Task: estimate the r2SCAN+rVV10 result for the tetragonal TaWN(001) surface (P4/nmm).
Answer: work function Φ 2.67 eV

Task: estimate the r²SCAN result for the tetragonal Rh₂HfSn(100) surface (I4/mmm).
Answer: work function Φ 4.18 eV

Task: estimate the r²SCAN result for the orthorhombic Sc₂Ru₃Ga(021) surface (Cmmm).
Answer: work function Φ 3.83 eV

Task: estimate the r²SCAN result for the hexagonal K₃Pd₈Hg(101̄0) surface (P6₃/mmc).
Answer: work function Φ 2.95 eV